First-principles data

Compound & Symmetry & Case & Functional & Remark & Result \\
\hline
TaNbC2 & C2/m & - & PET-MAD-S 1.6 (machine-learned potential) & - & lowest optical phonon at the zone centre (negative if imaginary) 61.90 cm⁻¹ \\
CuAu-ordered In$_{0.5}$Ga$_{0.5}$Sb & - & neutral antisite indium on the gallium sublattice, 32-atom cell, from the pure elements & LAK & doubtful: it includes the strain energy of another functional's geometry & formation energy -0.02 eV \\
Sn3TeSSe4 & - & 2D slab & r²SCAN & - & mean distance to the nearest neighbour 2.697 Å; height between the outermost atoms 3.474 Å; lattice constant a 3.868 Å; lattice constant b 19.99 Å; mean distance from S to its 3 nearest neighbours 2.628 Å; mean distance from Te to its 3 nearest neighbours 2.891 Å \\
IrPtO$_{4}$ & #113 & (1 0 0) surface plane, 4.6 Å film & PBE & - & mean distance to the nearest neighbour 1.954 Å; distance between the film's outermost nuclei 4.239 Å; shortest distance between two atoms 1.923 Å \\
ordered Zr$_{0.75}$Ti$_{1.25}$N & #38 & - & PET-OMat-S (machine-learned potential) & - & bulk modulus 183 GPa \\
CoNiSi$_{4}$ & #59 & neutral nitrogen in an interstitial position, 24-atom cell & PBEsol & - & largest shift of a host atom 0.288 Å \\
W$_{3}$S$_{4}$Se$_{2}$ & #156 & substitutional chlorine impurity at the sulfur site (site 2 of 4), 1 in 16 & GFN1-xTB (tight binding) & - & calculated widest gap near the Fermi level 1.198 eV; calculated gap between filled and empty levels 0.000 eV \\
In$_{5}$NP$_{2}$As$_{2}$ & #160 & - & r²SCAN & - & lattice constant a 4.111 Å; lattice constant c 50.56 Å \\
SrMg2 & P63/mmc & neutral Mg vacancy (site 1 of 2), 36-atom cell, Mg-rich & MACE-MPA-0 (machine-learned potential) & - & formation energy 0.88 eV \\
ordered PtGe$_{0.5}$Si$_{0.5}$ & #11 & - & PBEsol & - & lattice constant a 5.656 Å; lattice constant b 3.643 Å; lattice constant c 6.041 Å; β of the conventional cell 90.28 ° \\
HfZr$_{2}$S$_{6}$ & - & free-standing 2D crystal & PBEsol & - & lattice constant a 3.620 Å; lattice constant b 18.80 Å; height between the outermost atoms 2.902 Å \\
ZrPtGe & #216 & (1 1 0) surface plane, 10.8 Å film & PBE & - & ionization energy 3.96 eV \\